Formula & Symmetry & Case & Method & Remark & Result \\
\hline
Mg4SSeTe2 & P-42m & - & DFT-LDA & without LO-TO splitting & top zone-centre optical mode 324 1/cm \\
Ca3Ag3P2As & P-6, #174 & - & DFT (PBEsol) & - & ΔEf -0.81 eV atom⁻¹ \\
titanium niobium chromium nitride (Ti2Nb3CrN6) & P3m1, #156 & -1% uniaxial strain along [11-20] & DFT (PBEsol) & - & unit-cell parameter a 3.017 Å; lattice parameter c 14.88 Å; crystal density 7.271 g/cc; average nearest-neighbor distance 2.112 Å; minimum distance from Cr to its nearest neighbors 2.052 Å; maximum first-shell bond length around chromium 2.067 Å \\
VCrBr6 & - & sheet, on the lattice of VCrCl6 & hybrid DFT (HSE06) & - & maximum site-projected spin moment 3.064 Bohr magnetons \\